First-principles data

When ordered Hf<sub>0.5</sub>Zr<sub>0.5</sub>S<sub>2</sub> (space group I4<sub>1</sub>/a) is calculated with PBE, the calculated smallest direct gap is 1.231 eV. When Al<sub>3</sub>PAs<sub>2</sub> (space group Imm2) (-1% uniaxial strain along [010]) is calculated with PBE+D3 (remark: doubtful), the electron effective mass is 0.32 m_e. We ran PBE+D3(BJ) on GaAuO<sub>2</sub> (space group P4/mmm) (on the lattice of AuInO2) and found that its mean distance to the nearest neighbour is 2.159 Å and its mean distance from the Ga site to its 4 nearest neighbours is 1.990 Å. We ran MACE-MPA-0 (machine-learned potential) on a two-dimensional crystal of Re<sub>2</sub>WS<sub>6</sub> and found that its formation energy is -0.54 eV/atom. We ran HSE06@PBE on ordered W<sub>0.75</sub>Mo<sub>0.25</sub>Se<sub>2</sub> (space group Pmm2) (-1.6% uniaxial strain along [100]) and found that its calculated smallest direct gap is 1.497 eV. When MgPbF<sub>4</sub> (space group Pmn2<sub>1</sub>) is calculated with PBE, the volume is 13.7 Å³/atom. When RuMn3Se8 (space group R-3) is calculated with PBEsol, the density is 7.536 g/cm³, the mean distance to the nearest neighbour is 2.402 Å, the lattice constant a is 8.235 Å, the lattice constant c is 10.10 Å and the mean distance from the Se site to its 4 nearest neighbours is 2.448 Å. When YScSi2O7 (space group C2) (-1% uniaxial strain along [100]) is calculated with PBEsol, the lattice constant a is 6.623 Å, the lattice constant b is 8.704 Å, the lattice constant c is 4.714 Å, the density is 3.769 g/cm³, the mean distance to the nearest neighbour is 1.729 Å and the shortest distance from Sc to its first shell of neighbours is 2.090 Å. When NbVO<sub>4</sub> (space group Cmmm) (at 10 GPa) is calculated with r2SCAN, the lattice constant a is 6.485 Å, the lattice constant b is 6.558 Å, the lattice constant c is 2.985 Å, the density is 5.438 g/cm³, the mean distance to the nearest neighbour is 1.966 Å and the mean distance from the V site to its 6 nearest neighbours is 1.972 Å. When ZrO<sub>2</sub> (space group P4<sub>2</sub>/nmc) (+2.4% biaxial strain in the (001) plane) is calculated with PBEsol, the strain normal to the (001) plane is -0.892 %. We ran BLYP on MnTiBa<sub>2</sub>O<sub>6</sub> (space group P4/mmm) (on the lattice of Ba2ZrMnO6) and found that its calculated band gap is 0.00 eV. We ran PBE on CoFe<sub>5</sub>Mn (space group Cm) (+1.5% biaxial strain in the (100) plane) and found that its lattice constant a is 8.435 Å, its lattice constant b is 4.067 Å, its lattice constant c is 4.784 Å, its density is 7.992 g/cm³, its mean distance to the nearest neighbour is 2.432 Å and its shortest distance from Co to its first shell of neighbours is 2.422 Å. When AuAgBa<sub>2</sub>As<sub>2</sub> (space group P-6m2) is calculated with PBE (remark: doubtful: it includes the strain energy of another functional's geometry), the formation energy is -0.83 eV/atom. We ran LDA on Mo3VS8 (space group Pmm2) (-0.5% biaxial strain in the (010) plane) and found that its density of states within about 0.4 eV of the Fermi level is 0.242 states/eV per atom. When cubic perovskite SnCaO<sub>3</sub> (space group Pm-3m) is calculated with PBE (remark: doubtful), the hole mass (harmonic mean over directions) is 1.058 m_e. When Mn3Co2O5 (space group R-3m) is calculated with PBE, the formation energy is -0.97 eV/atom.